Task: estimate the r²SCAN result for a (1 1 1)-oriented surface of strontium germanide Sr₂Ge (space group Fm3̄m).
Answer: ionisation energy 2.46 eV

Task: estimate the PBEsol result for CoPd6AuSe4S4 (space group P-4) (remark: the magnetic order is undecided).
Answer: magnetic moment per atom 0.00 μB/atom

Task: estimate the derived from the RPA on the volume (on r2SCAN's orbitals) result for the calcium cobalt aluminum silicide CaCo₂AlSi₂ (space group Cmmm).
Answer: density calculated in the random-phase approximation 4.44 g cm⁻³

Task: estimate the r²SCAN result for ZnGeF4 (space group P21/c).
Answer: formation energy from the elements -2.33 eV per atom

Task: estimate the r²SCAN result for the (10-12) surface of HfTaFe6 (space group P-6m2).
Answer: specific surface energy 2.67 J/m²

Q: What does HSE06 give for the iron molybdenum oxide FeMoO₄ (space group I4₁md)?
A: The theoretical minimum direct band gap is 1.62 eV, the calculated density is 5.52 g cm⁻³ and the E_compound − E_competing phases is 91 meV/atom.
Measurements on FeMoO4 (β (MnMoO4 type, monoclinic), C2/m) find a density of 4.368 g/cm³ (X-ray density).

Q: What does r2SCAN+rVV10 give for BaWC2 (space group Cm)?
A: The atomic volume is 19.2 Å^3/atom.

Task: estimate the the learned potential PET-MAD, at its own relaxed structure and not DFT's result for PtSi₂P₄ (space group P1).
Answer: mean atomic volume of the MLFF-optimized structure 18.15 Å^3/atom, formation energy from a machine learning potential at its own optimized geometries -0.230 eV per atom and MLIP energy above competing phases (MLIP-relaxed structures) 209 meV/atom

Task: estimate the r²SCAN result for a (1 1 0)-oriented surface of bismuth cadmium oxide Bi₂Cd₅O₈ (space group I4/mmm).
Answer: specific surface energy 0.51 J/m²

Task: estimate the r²SCAN result for the barium ruthenium oxide Ba₂Ru₃O₉ (space group I23).
Answer: atomic volume 14.8 Å^3/atom

Q: What does r2SCAN+rVV10 give for AuSbF2 (space group C2)?
A: The calculated density is 8.56 g cm⁻³, the E_compound − E_competing phases is 37 meV/atom, the E_coh per atom is 3.74 eV per atom and the electronic DOS g(E_F) is 0.11 per eV per atom.

Q: What does r²SCAN give for Ca₂Mg₇TcC₁₀N₂₀ (space group P3̄m1) (remark: the magnetic order is undecided)?
A: The magnetic moment per atom is 0.03 μB/atom.

Task: estimate the r2SCAN+U result for the lithium manganese rhodium oxide LiMnRhO₄ (space group P4₁22).
Answer: largest atomic magnetic moment 2.70 μB, μ_0M 0.00 T and E(lowest non-FM order) − E(FM) -1 meV per magnetic atom

Task: estimate the r²SCAN result for the (100) surface of CaPdSn (space group Pnma).
Answer: specific surface energy 1.05 J/m²

Q: What does r²SCAN give for the palladium niobium oxide PdNbO₄ (space group P2/c)?
A: The atomic volume is 11.7 Å^3/atom.

Q: What does r2SCAN+DMFT at 600 K with a fixed double counting give for the cobalt beryllium silicide Co₆BeSi₁₂ (space group Cm)?
A: The relative DMFT spectral weight of the magnetic ions at the poorer gap edge (taken as 0 for no gap or a gap set by a wide band) is 0.00 %.

Task: estimate the r2SCAN+rVV10 result for the iron chromium telluride FeCrTe₅ (space group P2₁/c).
Answer: formation energy from the elements -0.18 eV per atom

Task: estimate the r²SCAN result for Co3Cu5 (space group P4/nmm) (remark: the magnetic order is undecided).
Answer: magnetic moment per atom 0.69 μB/atom

Task: estimate the r²SCAN result for the manganese palladium boride Mn₂Pd₂B (space group P4/mmm).
Answer: energy of the lowest non-altermagnetic order relative to the lowest altermagnetic order -153.8 meV per magnetic atom

Task: estimate the r2SCAN+U result for Ti₂Si₂O₇ (space group P2₁/c).
Answer: theoretical E_g 2.05 eV

Task: estimate the r²SCAN result for BaZrNbSe5 (space group P-1).
Answer: formation energy from the elements -1.56 eV per atom

Task: estimate the r²SCAN result for Hf2Ir6B (space group Fm-3m).
Answer: shear modulus of elasticity 161 GPa and modulus of elasticity in tension 410 GPa

Task: estimate the r2SCAN+rVV10 result for a (0001)-oriented surface of chromium sulfide CrS₂ (space group P3̄m1).
Answer: work function φ 6.51 eV

Task: estimate the r²SCAN result for HfTiMoAu (space group P4/nmm).
Answer: shear modulus of elasticity 45 GPa and modulus of elasticity in tension 123 GPa

Task: estimate the AMSET (on r2SCAN's bands) result for AlLiGe₂As₄ (space group I4̄) (light: sun, lifetime: 1, gap: HSE06, bands: semilocal).
Answer: electron mobility in the cell 932.4 cm2/V·s and hole mobility in the cell 248.3 cm2/V·s

Q: What does r2SCAN+rVV10 give for AlTiS3 (space group I41/amd)?
A: The atomic volume is 18.9 Å^3/atom.

Q: What does r2SCAN+rVV10 give for a (112̄1)-oriented surface of Al₂GaIn₃Zn₆S₁₅ (space group P31m) (remark: perhaps lowered by a distortion)?
A: The specific surface energy is 0.63 J/m².

Q: What does HSE06 give for K₈Sr₂W₄ReO₂₄As (space group P1)?
A: The atomic volume is 19.9 Å^3/atom.

Task: estimate the r²SCAN result for the zirconium manganese silicide ZrMnSi₂ (space group Immm).
Answer: magnetic moment per atom 0.00 μB/atom

Task: estimate the r2SCAN+rVV10 result for Bi2ZnFeTe5 (space group P2/m).
Answer: calculated density 6.78 g cm⁻³, E_compound − E_competing phases 59 meV/atom and E_coh per atom 2.92 eV per atom

Task: estimate the r²SCAN result for the indium iridium oxide InIrO (space group P1).
Answer: largest atomic magnetic moment 0.11 μB, μ_0M 0.00 T, absolute DOS spin polarization at E_F 3 % and E(lowest non-FM order) − E(FM) 47 meV per magnetic atom

Task: estimate the r2SCAN+rVV10 result for Cu5InTe4 (space group P1).
Answer: atomic volume 23.3 Å^3/atom